compound, system, theory, remark, result
amorphous Si3N4 with 4.3 NH2 and 4.3 NH per nm², "reaction RuO4 → RuO4* (in which the surface's Si-N bond parts) at a full inhibitor layer of methanesulfonic acid (bound by MeSO3H + NH2* → CH3SO3* + NH3; 3.4 per nm²), 1.16 nm² cell", r²SCAN+rVV10, "not checked against measurements; a structure isn't fully relaxed; from a constrained structure, not a true saddle; its edge-sharing tetrahedra may be unusually reactive; its electronic state is in doubt; one patch of a glass that a learned potential made; other bonds change too; the slab has a lower form", "transition-state energy referenced to the reactants at infinite separation 4.90 eV; activation barrier relative to the adsorbed state 5.53 eV; ΔE_TS, inhibited minus uninhibited surface, each at its best site 4.49 eV"
amorphous SiO2 with 4.1 OH per nm², "reaction O-H* + MoCl5 → O-MoCl4* + HCl at a full inhibitor layer of dichlorodimethylsilane (bound by SiMe2Cl2 + H* → SiC2H6Cl* + HCl; 2.8 per nm²), 1.45 nm² cell", rev-vdW-DF2//r²SCAN+rVV10, not checked against measurements; one patch of a glass that a learned potential made; the slab has a lower form, "transition-state energy referenced to the reactants at infinite separation 0.89 eV; activation barrier relative to the adsorbed state 1.35 eV; ΔE_TS, inhibited minus uninhibited surface, each at its best site 1.20 eV; E(adsorbed products) − E(separated reactants) 0.52 eV; reaction energy between isolated reactants and isolated products 0.28 eV"
surface step SiClF3(ads) → SiF3(ads) + Cl(ads) on CsCl-structured RuSi(110) with mixed Ru/Si termination, -, r²SCAN+rVV10//rev-vdW-DF2, not checked against measurements, ΔE_rxn (species adsorbed separately) -0.68 eV
"nonpolar Pbcn phase of HfO2 with 3.12% of the cations replaced by Y, 3.12% by Gd and 1.56% of the O atoms removed for charge neutrality", "stress-free, one quasi-random Hf30YGdO63 cell", PBEsol, not checked against measurements, energy relative to the polar orthorhombic Pca2_1 phase 83.9 meV per formula unit
gaseous Bi(CF3)3, -, PBE0-D3(BJ), -, "R(Bi-C), central atom-ligand 2.316 Å; intrinsic atomic orbital charge on the central Bi 0.66 e; q_Bader(Bi), central atom 1.09 e"
reaction FeF2(CO)4(g) + e⁻ → FeF(CO)4⁺(g) + F(g) + 2e⁻, -, ωB97M-V//ωB97X-D3(BJ), not checked against measurements; a ground state's spin is unsure, thermodynamic energy threshold E_thr at 0 K 10.94 eV
gas-phase dissociative electron attachment e⁻ + Hmmp → (CH3)2COH⁻ + CH2OMe, parent molecule: 1-methoxy-2-methyl-2-propanol, B2GP-PLYP-D3(BJ)//ωB97X-D3(BJ), not checked against measurements, thermodynamic energy threshold E_thr at 0 K 3.54 eV
clean Si(001)-(2×1) surface with rebonded SB step edges, "reaction GeH4(g) → GeH3* + H* (dissociative adsorption) at two neighbouring rebonded atoms at a step's foot (bare Si and bare Si), 4.73 nm² cell", r²SCAN+rVV10, "this method missed its lab check on barriers; other bonds change too; the steps were kept buckled, though a level form with spins is lower in some methods", E_a from the adsorbed state 0.22 eV
amorphous HfO2 with 6.7 OH per nm², "reaction [C4H10O3Si]H* + HfCp(NMe2)3 → [C4H10O3Si]Hf(C5H5)(NMe2)2* + HNMe2 (HfCp(NMe2)3 = (cyclopentadienyl)tris(dimethylamido)hafnium) at a full inhibitor layer of butyltrihydroxysilane (bound by Si(nBu)(OH)3 + OH* → SiC4H11O3* + H2O; 4.2 per nm²), less one molecule per cell,, 1.19 nm² cell, gas at 10 Pa", transition-state theory on ωB97M-V//r²SCAN+rVV10, not checked against measurements; an unconfirmed saddle; one patch of a glass that a learned potential made; the reference layer relaxed to a lower form; the separated products may be too high; with estimated vibrations, "log10 of the net rate per site in s⁻¹ at 150 °C, ignoring competing reactions 4.0; log10 of the net rate per site in s⁻¹ at 250 °C, ignoring competing reactions 3.0; log10 of the net rate per site in s⁻¹ at 350 °C, ignoring competing reactions 1.8"
bare Mo(110) slab, "surface Mo atom (bonded to 10 Mo, and to N and Sn of the adsorbate; 0.2 Å above the adsorbate-free surface's top heavy atom; one of 3 alike) beside reacted Sn(NMe2)4 (split into C4H12N2Sn (on Mo) and 2 × C2H6N (on Mo)), coverage 0.89 per nm²", RPBE ΔSCF on r²SCAN+rVV10 geometries, "its lab check passed, but had no case like this; other products may be lower", binding energy E_b of the molybdenum 3d5/2 level with respect to the Fermi energy after calibration to one experimental line 227.77 eV; E_B(Mo 3d5/2) − E_B(substrate Mo 3d5/2) -0.13 eV
SiH3I on the Si-terminated (10-12) surface of NbSi2, -, RPBE//rev-vdW-DF2, "the same calculation in rev-vdW-DF2 missed its lab check; some starts fell apart, so it may be short-lived", "adsorption energy, with more negative values meaning stronger binding 0.20 eV; formation energy w.r.t. SiH4(g) + HI(g) + H2(g) -0.42 eV"
"substrate-free ZrO2 film with a thickness of 5 cation layers, cut parallel to the (111) plane of the polar Pca21 crystal", "polar axis c, with 2 H2O taken up on each face per 46 Å² cell", r²SCAN+rVV10, not checked against measurements; it may have no barrier to the lower form; only metastable, "mid-film polar off-centering as a proportion of bulk, measured along the bulk off-centering direction 66 %; mid-film cation–anion polar displacement (in-plane magnitude) 0.194 Å; relative cation–anion displacement at the centre of the film (positive for cations shifted towards the positive surface) 0.058 Å"